Computed values

Calculations on Se<sub>Si</sub> in diamond cubic Si (Fd-3m, no. 227) (charge +1, spin 1/2, about Td symmetry, nucleus: Si with 3 Si at 2.34 Å and 1 Se at 2.53 Å, with the most spin, mean of 4 alike) with HSE06 hybrid DFT (remark: the isotropic part lacks core polarization) yield an isotropic ²⁹Si hyperfine coupling a of -22.0 MHz and an axial ²⁹Si hyperfine coupling b (A∥ = a + 2b) of -12.5 MHz.